Simulation summary

isolated neutral La–W atom pair, zero of energy at infinitely separated atoms, lowest electronic state obtained by scalar-relativistic MP2 (remark: not checked against measurements; lacks spin-orbit coupling, which matters here; far from CCSD(T), as second order isn't enough) -> V(r = 1.6 Å) 14.86 eV, V(r = 1.8 Å) 1.869 eV
isolated neutral F–Kr atom pair, zero of energy at infinitely separated atoms, lowest electronic state obtained by scalar-relativistic PBE0 (remark: not checked against measurements) -> V(r = 1 Å) 48.80 eV, V(r = 1.1 Å) 29.92 eV, V(r = 1.2 Å) 18.81 eV, V(r = 1.3 Å) 12.09 eV, V(r = 1.4 Å) 7.838 eV, V(r = 1.5 Å) 5.041 eV
isolated neutral Br–Cd atom pair, zero of energy at infinitely separated atoms, lowest electronic state obtained by scalar-relativistic CCSD(T) (remark: not checked against measurements) -> V(r = 1 Å) 192.4 eV, V(r = 1.1 Å) 121.2 eV, V(r = 1.2 Å) 77.91 eV, V(r = 1.3 Å) 50.77 eV, V(r = 1.4 Å) 33.18 eV, V(r = 1.5 Å) 21.50 eV
isolated neutral He–Nb atom pair, zero of energy at infinitely separated atoms, lowest electronic state obtained by scalar-relativistic r2SCAN (remark: not checked against measurements) -> V(r = 0.07 Å) 9747.0 eV, V(r = 0.1 Å) 5696.4 eV, V(r = 0.125 Å) 3946.6 eV, V(r = 0.15 Å) 2859.8 eV, V(r = 0.2 Å) 1662.2 eV, V(r = 0.25 Å) 1074.4 eV
isolated neutral H–Mo atom pair, zero of energy at infinitely separated atoms, lowest electronic state obtained by scalar-relativistic MP2 (remark: not checked against measurements) -> V(r = 0.7 Å) 36.84 eV, V(r = 0.8 Å) 21.73 eV, V(r = 0.9 Å) 12.66 eV, V(r = 1 Å) 6.981 eV, V(r = 1.1 Å) 3.346 eV, V(r = 1.2 Å) 1.011 eV
isolated neutral As–Rh atom pair, zero of energy at infinitely separated atoms, lowest electronic state obtained by scalar-relativistic PBE0 (remark: not checked against measurements) -> V(r = 1.3 Å) 37.35 eV, V(r = 1.4 Å) 21.63 eV, V(r = 1.5 Å) 11.79 eV, V(r = 1.6 Å) 5.659 eV, V(r = 1.8 Å) -0.277 eV, V(r = 2 Å) -1.981 eV
isolated neutral Tc–Ag atom pair, zero of energy at infinitely separated atoms, lowest electronic state obtained by scalar-relativistic LDA (remark: not checked against measurements) -> V(r = 1.4 Å) 32.62 eV, V(r = 1.5 Å) 20.63 eV, V(r = 1.6 Å) 12.94 eV, V(r = 1.8 Å) 4.042 eV, V(r = 2 Å) 0.088 eV, V(r = 2.2 Å) -1.565 eV
isolated neutral Ca–Ru atom pair, zero of energy at infinitely separated atoms, lowest electronic state obtained by scalar-relativistic r2SCAN (remark: not checked against measurements) -> V(r = 1.2 Å) 39.86 eV, V(r = 1.3 Å) 23.53 eV, V(r = 1.4 Å) 13.16 eV, V(r = 1.5 Å) 6.739 eV, V(r = 1.6 Å) 2.951 eV, V(r = 1.8 Å) -0.361 eV
isolated neutral Na–Se atom pair, zero of energy at infinitely separated atoms, lowest electronic state obtained by scalar-relativistic r2SCAN (remark: not checked against measurements) -> V(r = 0.2 Å) 7180.5 eV, V(r = 0.25 Å) 4543.8 eV, V(r = 0.3 Å) 2978.9 eV, V(r = 0.35 Å) 2021.8 eV, V(r = 0.4 Å) 1416.7 eV, V(r = 0.45 Å) 1024.5 eV
isolated neutral Be–V atom pair, zero of energy at infinitely separated atoms, lowest electronic state obtained by scalar-relativistic Hartree-Fock (remark: not checked against measurements) -> V(r = 1.3 Å) 8.694 eV, V(r = 1.4 Å) 6.445 eV, V(r = 1.5 Å) 4.873 eV, V(r = 1.6 Å) 3.756 eV, V(r = 1.8 Å) 2.102 eV, V(r = 2 Å) 1.104 eV
an isolated pair of neutral Na and Ar atoms, lowest electronic state found, relative to the separate atoms by scalar-relativistic ωB97M-V (remark: not checked against measurements) -> V(r = 0.125 Å) 10074.0 eV, V(r = 0.15 Å) 7400.7 eV, V(r = 0.2 Å) 4320.7 eV, V(r = 0.25 Å) 2715.1 eV, V(r = 0.3 Å) 1820.4 eV, V(r = 0.35 Å) 1293.0 eV
isolated neutral Cl–Re atom pair, zero of energy at infinitely separated atoms, lowest electronic state obtained by scalar-relativistic MP2 (remark: not checked against measurements) -> V(r = 0.9 Å) 209.6 eV